| crystal | symmetry | system | measured | method | remark | result |
|---|---|---|---|---|---|---|
| MgMnRu2 intermetallic | R-3m, #166 | - | - | HSE06 | - | total magnetic moment per atom 0.37 μB/atom |
| NiIn4 intermetallic | Im-3m, #229 | - | - | HSEsol | doubtful | ΘD (elastic) 201.8 K |
| Ba2NiF6 | P-3m1 | - | Ba2NiF6 (tetragonal, I4/mmm): ordered moment = 1.9 μB (for Ni, 4.2 K) | r2SCAN | - | highest spin magnetic moment among all atomic sites 1.745 μ_B |
| Rb3KIn4Bi4H4 | R3m, #160 | on the lattice of Rb3KIn4Sb4H4 | - | PBEsol | doubtful: the gap is so narrow that the bands may be inverted | average electron effective mass 0.02 m_0 |
| BaSrSnO4 | Cmcm | - | - | rigid-ion Morse (force field) | - | B0 104 GPa |
| Cu2CrSiSe4 | Pmn21, #31 | +3.6% biaxial strain in the (100) plane | - | r2SCAN | - | total magnetic moment per atom 0.50 μB/atom |
| Ag2FeSnS4 (silver iron tin sulfide) | Fmm2, #42 | +1% biaxial strain in the (001) plane | - | PBEsol | doubtful: the gap is so narrow that the bands may be crossed or inverted | calculated band gap Eg 0.04 eV |
| SiSe2 (silicon diselenide) | P21/c, #14 | - | - | PBEsol | - | directional harmonic mean hole mass ⟨1/mh*⟩⁻¹ 1.084 m_0 |